Calculated properties

At the HSE06 on r2SCAN geometries level, an O atom (bonded to 1 Ga and 2 Zn; 3.95 Å from the defect) at interstitial H (charge +1; as a hydroxyl; nearest metals Ga at 2.3 Å, Ga at 2.3 Å, Zn at 2.5 Å, In at 2.9 Å and In at 3.0 Å) in InGaZnO4 (amorphous, low density, 5.53 g/cm³) (remark: such values missed their lab check; a learned potential made the glass; includes a lasting rearrangement of the glass) shows a ¹⁷O NMR quadrupolar coupling parameter C_Q of 5.32 MHz.
At the LAK on r2SCAN geometries level, an O atom (bonded to 1 In, 1 Ga and 2 Zn; 3.05 Å from the defect) at an O vacancy holding one H (charge -1; as H on metal; the missing O was bonded to 1 In and 2 Zn; nearest metals Zn at 1.8 Å, In at 2.1 Å, Zn at 2.8 Å, Zn at 2.8 Å and Zn at 3.0 Å) in amorphous In-Ga-Zn oxide (In:Ga:Zn = 1:3:6) (remark: such values missed their lab check; a learned potential made the glass; it may ionize in a larger cell; metals trap two of the electrons, and in HSE06 such forms are almost never as stable as charge +1) shows a ¹⁷O NMR quadrupolar coupling parameter C_Q of -2.18 MHz.
According to DFT (r2SCAN), an O atom (bonded to 4 Zn; 2.82 Å from the defect) at an O vacancy (charge 0; the missing O was bonded to 1 In, 1 Ga and 2 Zn; nearest metals Ga at 1.6 Å, Zn at 1.7 Å, In at 2.4 Å, Zn at 2.6 Å and Zn at 3.3 Å) in amorphous oxide with a metal composition of In:Ga:Zn = 1:1:4 (remark: such values missed their lab check; a learned potential made the glass) has a ¹⁷O NMR quadrupolar coupling parameter C_Q of -2.69 MHz and an EFG asymmetry parameter η of 0.52.
At the LAK on r2SCAN geometries level, an O atom (bonded to 2 In and 2 Zn at 2.01 to 2.31 Å) in amorphous In-Ga-Zn oxide (In:Ga:Zn = 1:1:2) (defect-free, quenched sample 4) (remark: such values missed their lab check; a learned potential made the glass; the sign means little, as η is near 1) shows a ¹⁷O NMR quadrupolar coupling parameter C_Q of -2.94 MHz.